First-principles data

Calculations on the reaction Ru(chd)(CO)3 → Ru(chd)(CO)2* + CO (Ru(chd)(CO)3 = tricarbonyl(1,3-cyclohexadiene)ruthenium) on Cu2O(100) with a bridging OH density of 5.6 nm⁻², as a model of the native oxide on Cu (1.43 nm² cell, gas at 10 Pa) with transition-state theory on optB88-vdW//r2SCAN+rVV10 (remark: not checked against measurements) yield an Arrhenius activation energy for product desorption into the gas phase at 250 °C of 0.54 eV and a log10 of the rate coefficient for desorption of the gaseous product in s⁻¹ at 250 °C of 11.1.
With r2SCAN + Landauer transport, we obtain for Cu substituting for Sc at the Σ11 (113)[1-10] symmetric tilt grain boundary in L12 Al3Sc (1.81 solute atoms per nm²) (remark: this method missed its lab check on pure metals' clean boundaries; may not be converged) an increase in resistance-area product over the clean boundary of -0.2 fΩ m², a RA of 1.54 fΩ m², a mean probability of electron backscattering at the interface of 46.9 % and a conductance per area from the Landauer formula of 0.3040 ×10¹⁵ S/m².
With r2SCAN+rVV10, we obtain for the reaction MoO2Cl2 → MoO2Cl* + Cl* at a full inhibitor layer of CF3COOH (bound by CF3COOH → C2O2F3* + ½ H2; 5.6 per nm²) on bare TiN(100) (1.78 nm² cell) (remark: its electronic state is in doubt) a length of the reacting Mo–Cl bond in the transition-state structure of 3.65 Å and a length of the reacting Cl–Ti bond in the transition-state structure of 2.38 Å.
With RPBE//r2SCAN+rVV10, we obtain for the ligand transfer F* + SiHCl(CH3)2 → Cl* + SiHF(CH3)2, which hands Cl to a top Al atom (originally bonded to 2 O and 2 F) on fluorinated α-phase Al2O3(0001) with 10.2 F per square nanometre (1.37 nm² cell) (remark: not checked against measurements; the starting site has a lower form) an adsorption energy E_ads prior to reaction, with negative values for exothermic adsorption of 0.14 eV, a reaction energy at infinite separation of both reactants and products of -0.08 eV, a reaction energy with products still adsorbed, relative to the separated reactants of 0.20 eV and a reaction energy of the product desorption step of -0.28 eV.
Calculations on OsSi [Pm-3m] with RPBE + Boltzmann transport with electron-phonon scattering (remark: the same calculation in r2SCAN missed its lab check) yield a phonon contribution to the electrical resistivity at 295 K of 4.91 uOhm cm and an electron mean free path λ at 295 K, from the ρλ product and the phonon-limited resistivity of 31.2 nm.
With rev-vdW-DF2//r2SCAN+rVV10, we obtain for the reaction HBr(g) → Br(surface) + 1/2 H2(g) on Ge(100)-p(2×2) + 4.7 Br/nm², adsorbed on the bare buckled-dimer surface (1.28 nm² cell) (remark: r2SCAN+rVV10 missed its lab check on metals) an avg. reaction energy, zero to current coverage of -1.26 eV.
With LAK ΔSCF on r2SCAN geometries, we obtain for an O atom (of a hydroxyl; neighbours Ga at 1.84 Å (which has 4 O), Zn at 2.14 Å (5 O), In at 2.28 Å (4 O); H at 1.026 Å; 1.03 Å from the defect) at interstitial H (charge -1; as a hydroxyl; nearest metals Ga at 2.4 Å, Ga at 2.6 Å, Zn at 2.6 Å, In at 2.7 Å and In at 2.8 Å) in In-Ga-Zn oxide (amorphous, 5:1:3 metal atomic ratio) (remark: a learned potential made the glass; it may ionize in a larger cell; metals trap two of the electrons, and in HSE06 such forms are almost never as stable as charge +1; includes a lasting rearrangement of the glass; without the cell's charged background, about 0.2 eV higher per unit of positive charge) a ΔEB(O 1s) with respect to the pristine-film O average of 1.92 eV.
Calculations on oxygen-deficient Ga-doped rutile TiO2 (2 Ti-site Ga and 1 O vacancy in 8 f.u.) (lowest arrangement found, (101) film clamped to the lattice of MoO2, space group P1, the ideal rutile cell's axes) with LDA (remark: not checked against measurements; for one orientation of the dopants) yield a lattice parameter a of 4.575 Å, a lattice constant b of 4.815 Å, a lattice parameter c of 2.911 Å, a formula-unit volume of 32.00 Å^3 and a max. cell-angle deviation from 90° of 2.8 deg.
With B2GP-PLYP-D3(BJ)//ωB97X-D3(BJ), we obtain for gaseous Co(CO)(NO)(CNMe) (name: carbonyl(methyl isocyanide)(nitrosyl)cobalt) (remark: not checked against measurements) a first adiabatic ionization energy of 6.36 eV and a VEA of 0.17 eV.
Calculations on Ta in an interstitial position (Ta_{i}) in diamond cubic silicon [Fd-3m, cubic] (charge +2, spin 3/2, about Td symmetry, nucleus: Ta with 10 Si at 2.49 to 2.79 Å, part of the defect and with the most spin) with PBEsol on HSE06 geometries (remark: transition-metal guests' couplings missed their lab check; sensitive to the k-mesh; the orbital term is left out, and may be large; the isotropic part lacks core polarization) yield an A_dip(¹⁸¹Ta) (A∥ = A_iso + 2A_dip) of 0.00 MHz.
Calculations on the reaction CdF2(g) → CdF(g) + F(g) with B2GP-PLYP-D3(BJ)//ωB97X-D3(BJ) (remark: not checked against measurements) yield a bond dissociation energy at 0 K of 4.37 eV.
Calculations on a silicon dangling bond with three carbon back bonds near the interface between SiO2 and the polar surfaces of 4H-SiC (0.8 Å into the 4H-SiC from interface 1, the Si face, (0001), of 4H-SiC against SiO2, total charge 0, reaction: Si• + H2 → Si-H + H) with RPBE (remark: one path at one site in one model; the released atom ends up bonded, not free; the same calculation in HSE06 missed its lab check) yield a barrier for the forward reaction of 0.88 eV, a backward barrier of 1.67 eV and a ΔE_rxn of -0.79 eV.
With LDA + Landauer transport, we obtain for Mn at the grain boundary of a Σ5 (001) twist bicrystal of fcc Rh (substituting for Rh, 2.77 solute atoms per nm²) (remark: the same calculation in r2SCAN missed its lab check on pure metals' clean boundaries; what a magnetic solute adds depends strongly on the functional; may not be converged) a specific resistance for spin-up electrons of 0.933 fΩ m² and a spin-down resistance-area product of 1.07 fΩ m².
With PBE0-D3(BJ)/SMD//B3LYP-D4 with no outer waters, we obtain for the aqueous conversion of [Sn(OH)(H2O)3]⁺ (distorted seesaw, singlet) to [Sn(OH)(H2O)4]⁺ (square pyramidal, singlet) (balanced by liquid water) (remark: not checked against measurements) a ΔG⦵ at 25 °C of 10.7 kJ/mol.
Calculations on La in place of Ru in the Ru(0001)/SiO2 (amorphous)/Ru(0001) heterostructure with a surplus of 1.1 O per nm² (1.2 Å from the electrode's outer plane at interface 1, at a site bonded to 1 O + 9 Ru, 10.5×10¹³ per cm²) with HSE06 (remark: one site in one model; the defect moves or rebonds away from this site; another form of the defect shifts it differently; run without spin; only its sign was checked against measurements) yield a change in n-type Schottky barrier height, ΔSBH_n (positive with rising EWF) of -0.69 eV.
With PBEsol on r2SCAN+rVV10 geometries, we obtain for a shorted MIM capacitor with a wurtzite AlN(0001) dielectric and Al(111) electrodes (6 cation planes thick, fcc Al strained to fit the film, abrupt single-domain model) (remark: the same calculation in HSE06 missed its lab check; the film is so thin that its interfaces distort its middle; an electrode reconstructed) an EC − EF at the interface that the polarisation points away from of 1.83 eV, a conduction-band offset from the electrode Fermi level (P toward the interface) of 1.91 eV, a hole barrier Φh at the interface with negative bound polarization charge of 2.39 eV and a hole Schottky barrier height with polarization pointing toward the interface of 2.31 eV.
Calculations on an O atom (in OH; bonded to H, and to Si of the surface) of reacted acetic acid (split into C2H3O (on Ni and Si) and OH (on Si)) on bare (010) surface of NiSi (space group Pnma, b < a and b < c) (coverage 0.89 per nm²) with PBEsol ΔSCF on r2SCAN+rVV10 geometries (remark: its lab check passed, but had no case like this; the thin slab distorts; the surface is metastable, as it has a lower form; other products may be lower) yield an O 1s core-electron binding energy (CEBE) from EF on a scale anchored to one measured line of 531.38 eV.
With r2SCAN+rVV10, we obtain for the reaction SiMe2(nBu)(NMe2) → SiMe2(nBu)* + NMe2* (SiMe2(nBu)(NMe2) = butyl(dimethylamino)dimethylsilane) on a-HfO2 slab with 6.7 surface OH per nm² (1.19 nm² cell) (remark: not checked against measurements; one patch of a glass that a learned potential made) a reaction energy from the separated reactants to the adsorbed products of 0.22 eV.
Calculations on bis(ethylcyclopentadienyl)ruthenium adsorbed on a full inhibitor layer of CF3COOH (bound by CF3COOH + OH* → C2O2F3* + H2O; 3.4 per nm²), less one molecule per cell, on amorphous SiO2 with 4.1 OH per nm² (1.45 nm² cell) with transition-state theory on optB88-vdW//r2SCAN+rVV10 (remark: not checked against measurements; one patch of a glass that a learned potential made; the slab has a lower form; with estimated vibrations) yield an Arrhenius desorption activation energy of the intact molecule at 250 °C of 1.03 eV, a log10 of the molecular desorption rate constant in s⁻¹ at 150 °C of 6.0, a log10 of the molecular desorption rate constant in s⁻¹ at 250 °C of 8.3 and a log10 of the molecular desorption rate constant in s⁻¹ at 350 °C of 9.9.
With r2SCAN+rVV10, we obtain for wurtzite-structure AlN with 27.1% of its cation sites occupied by Sc ((0001) film at -1% biaxial strain, one quasi-random Al35Sc13N48 cell) (remark: this method missed its lab check) a thickness-extensional coupling factor squared, k_t² of 12.0 %.
With r2SCAN, we obtain for hexagonal wurtzite Ga0.75Sc0.25N with compensating cation and N vacancies at sublattice site fractions of 4.17% and 4.17% respectively (stress-free, one quasi-random Ga34Sc12N46 cell, single domain) (remark: not checked against measurements) an elastic modulus C11 of 250 GPa, an elastic modulus C12 of 104 GPa, an elastic modulus C13 of 86 GPa, an elastic modulus C33 of 245 GPa and an elastic modulus C44 of 63 GPa.
With r2SCAN+rVV10, we obtain for Ca,O-codoped wurtzite AlN with 8.33% of the cation sites occupied by Ca and 8.33% of the anion sites by O (stress-free, one quasi-random Al44Ca4N44O4 cell) a mean Z* of O normal to the c axis of -2.22 e and a mean Z*∥(O), parallel to c of -2.37 e.
With RPBE//rev-vdW-DF2, we obtain for the surface dissociation step CH3CH(CH3)NCHCHNC(CH2)CH3* + * → CH3CH(CH3)NCHCHNC(CH)CH3* + H* on Al/Ni-terminated NiAl(110) (remark: not checked against measurements) a ΔE_rxn (species adsorbed separately) of 0.05 eV.
With r2SCAN + defect scattering theory, we obtain for a substitutional Os impurity (Os_{Al}) in aluminum [Fm-3m, cubic] a residual resistivity per atomic percent in the dilute limit of 6.41 μΩ cm per at.%.